Calculated properties

In0.125Ga0.875As0.125Sb0.875/Ga0.3125Al0.6875Sb heterojunction on a (001) GaSb substrate by HSE06 + SOC -> band offset CBM(Al0.6875Ga0.3125Sb) − CBM(In0.125Ga0.875As0.125Sb0.875) 0.660 eV, band offset VBM(In0.125Ga0.875As0.125Sb0.875) − VBM(Al0.6875Ga0.3125Sb) 0.272 eV, calculated band gap of In0.125Ga0.875As0.125Sb0.875 0.404 eV, calculated band gap of Ga0.3125Al0.6875Sb 1.34 eV
Ta2C(01-11) on top of SnO2(101) by r2SCAN+rVV10 -> shortest distance across the interface 2.00 Å, interface dipole potential -1.06 eV